First-principles data

| Compound | Space group | Case | Theory | Computed band gap [eV] |
|---|---|---|---|---|
| magnesium cadmium tin oxide Mg<sub>2</sub>CdSn<sub>3</sub>O<sub>6</sub> | Cm | +4.5% shear, axes [100] and [010] | HSE06+D3 | 2.48 |